Computed values

r2SCAN+rVV10//rev-vdW-DF2 predicts that the reaction SiH2I2* → SiHI2* + H* on Si-terminated CoSi2(111) precovered with 6.3 I per nm² (1.12 nm² cell) (remark: the same calculation in rev-vdW-DF2 missed its lab check on clean surfaces' barriers; the layer has a lower arrangement that the search missed) has an energy barrier for the surface reaction from the adsorbed initial state of 0.98 eV and a transition-state energy relative to the gas-phase reactant of 0.32 eV.
r2SCAN+rVV10//rev-vdW-DF2 predicts that SiBrCl2(ads) → SiCl2(ads) + Br(ads) on tetragonal MoSi2(110) (Mo/Si termination) (remark: the same calculation in rev-vdW-DF2 missed its lab check; the top lies below the separated reactants or products) has an energy barrier for the surface reaction from the adsorbed initial state of -0.01 eV.
r2SCAN+rVV10//rev-vdW-DF2 predicts that the reaction Ru(dmbd)(CO)3* → Ru(CH3C(CH2)C(CH2)CH2)(CO)3* + H* on Ru(10-15) precovered with 5.9 CO per nm² (1.69 nm² cell, dmbd: 2,3-dimethylbutadiene) (remark: the same calculation in rev-vdW-DF2 missed its lab check on clean surfaces' barriers) has an energy barrier for the surface reaction from the adsorbed initial state of 0.35 eV.
optB88-vdW//rev-vdW-DF2 predicts that the bond-breaking step MoO2Br2* → MoO2Br* + Br* on bromine-precovered molybdenum (321), 6.3 Br nm⁻² (surface cell area 1.11 nm²) (remark: the same calculation in rev-vdW-DF2 missed its lab check on clean surfaces' barriers; the layer rearranges into a higher form than its reference, and a lower one may exist; the saddle has no imaginary mode on a rigid slab) has an energy barrier for the surface reaction from the adsorbed initial state of 0.38 eV.